Simulation summary

Ga2Pt3 in R-3, rhombohedral by PBEsol -> B0 175 GPa
Fe3CsTe3 in P-3, trigonal by r²SCAN -> B0 18 GPa
OsRe3N in P6_3mc, hexagonal by PBEsol -> B0 418 GPa
BN in Imm2 by r²SCAN -> B0 168 GPa; vs experiment: BN (cubic, F-43m): bulk modulus 400 GPa
MgNa6Cl8 Suzuki phase by r²SCAN -> B0 24 GPa
Na4AgAlTe4 in Pbca by r²SCAN+rVV10 -> B0 19 GPa
Ga3Ir2Ru2Hf in R3m, rhombohedral by r²SCAN+rVV10 -> B0 241 GPa
Be2SeS in P-4m2 by r²SCAN -> B0 88 GPa